Formula, System, Theory, Remark, "Defect segregation energy, E_seg, from the CuAl₂ bulk to the boundary (negative for attraction) [eV]"
diffusion of the interstitial C along the coincidence interface of Al-terminated θ-CuAl2(001) with O-terminated α-quartz SiO2(0001), "3:5 lattice match, 15° rotation, strains of 3.5% and -0.4% in SiO₂", DFT-PBEsol, the same calculation in r2SCAN missed its lab check; an idealized interface; some host atoms leave their sites in the lowest form, -0.92
diffusion of the interstitial H along the coincidence interface of Al-terminated θ-CuAl2(001) with two sheets of graphene, "coincidence lattice of 3:20 surface meshes, azimuthal rotation 15°, graphene strained by 3.5% and -0.4%", r2SCAN+rVV10, the same calculation in r2SCAN missed its lab check; an idealized interface, -0.54
diffusion of the pair of substitutional S and a vacancy on Cu sites along the Σ5 (310)[001] symmetric tilt grain boundary in θ-CuAl2, -, DFT (r2SCAN), "not checked against measurements; the defect's lowest form includes an antisite, and might come apart", -0.79